According to PBEsol, Zr2GaS4 (#10) has a volume of 22.8 Å³/atom.
According to vdW-DF3-opt1, WRh (#51) (remark: doubtful: differences from other cells or methods may come from unequal k-meshes, smearings or other settings) has a lowest optical phonon at the zone centre (negative if imaginary) of 86.73 cm⁻¹.
According to PBEsol, Mg2Zn3Te5 (#119) (uniaxial strain ∥ [110]: +1.5%, transverse dimensions constant) (remark: without LO-TO splitting) has a highest zone-center phonon frequency of 294 cm-1.
At the r²SCAN level, CsCdBiCl6 (#149) shows a formation energy of -1.52 eV/atom.
According to rev-vdW-DF2, Zr2S4Br3Cl (#1) (remark: doubtful: it includes the strain energy of another functional's geometry) has a formation energy of -1.47 eV/atom.
According to HISS, Sn3GeSi (#160) (applied [1-100]–[0001] shear of +1.8%) has a theoretical band gap of 0.28 eV.
According to HSEsol, WNb2Mo3 (#65) has a volume of 15.9 Å³/atom.
At the HSE06 level, RbMgAsBr3Cl3 (#1) shows a highest zone-centre vibration of the computed cell of 300.8 cm⁻¹ and an energy of mixing from RbMgAsCl6 and RbMgAsBr6 in the P312 structure of 0.051 meV/atom.
According to HSE03, Sr2CuPdAl6 (#38) has a theoretical band gap of 0.00 eV.
At the HISS level, Au3Cu (#221) (applied [110]–[001] shear of +1.2%) shows a lowest optical phonon at the zone centre (negative if imaginary) of 87.19 cm⁻¹.
According to optPBE-vdW, CaSn2 (P-3m1) (+1.5% uniaxial strain along [11-20]) has an energy relative to the unstrained cell of 0.831 meV/atom and a uniaxial stress, positive in tension of 0.430 GPa.
At the r²SCAN level, Fr2Na3Cl5 (C2/m) shows a volume of 31.2 Å³/atom.
At the HSE06 level, BaRhSiGe2 (#42) shows a volume of 20.3 Å³/atom.
According to r²SCAN, RbNa2SbO4 (#121) ((001) biaxial strain, ε = +1%) has a strain normal to the (001) plane of -1.123 %.
At the HSE06+D3 level, LaFBr2 (P63/mmc) (-1.5% uniaxial strain along [11-20]) shows a volume of 27.3 Å³/atom.
At the r²SCAN level, CdHgSeTe (#160) shows a lattice constant a of 4.505 Å, a lattice constant c of 44.05 Å, a density of 6.688 g/cm³, a mean distance to the nearest neighbour of 2.732 Å, a shortest distance from Cd to its first shell of neighbours of 2.709 Å and a longest distance from Cd to its first shell of neighbours of 2.848 Å.
According to PBEsol, La2PdIrIn4 (#38) has a lowest optical phonon at the zone centre (negative if imaginary) of 63.61 cm⁻¹.
According to PBEsol, SiGe (#164) ((0001) biaxial strain, ε = +0.75%) has a volume of 21.5 Å³/atom.
At the HSE06+D3 level, β-GaS (P63/mmc) (+1.12% shear strain between [1-100] and [11-20]) shows a mean distance to the nearest neighbour of 2.323 Å, a shortest distance from S to its first shell of neighbours of 2.323 Å and a longest distance from S to its first shell of neighbours of 2.331 Å.
At the mBJ level, LuO2 (#12) shows a theoretical smallest direct gap of 5.672 eV.
At the LDA level, RbMgN3O6 (R3) shows a volume of 11.6 Å³/atom.
At the PBEsol level, ScAgGaSn (#47) shows a Poisson's ratio (Hill average) of 0.299, a longitudinal speed of sound in a polycrystal of 4.335 km/s, a transverse speed of sound in a polycrystal of 2.320 km/s and an elastic Debye temperature of 289.6 K.
According to LDA, Mg3ZnO4 (#187) has a theoretical smallest direct gap of 2.827 eV.
At the HSE06 level, indium (#139) shows a density of states within about 0.2 eV of the Fermi level of 0.376 states/eV per atom and a mean Fermi velocity of 17.80 10⁵ m/s.